Simulation summary

Calculations on Be/O co-doped Al0.67Sc0.33N (8.33% Be on metal sites, 8.33% O on anion sites) constrained to the flat-layered hexagonal geometry (stress-free, one quasi-random Al28Sc16Be4N44O4 cell) with r2SCAN+rVV10 (remark: not checked against measurements) yield an a lattice parameter of 3.387 Å and a c lattice parameter of 4.331 Å.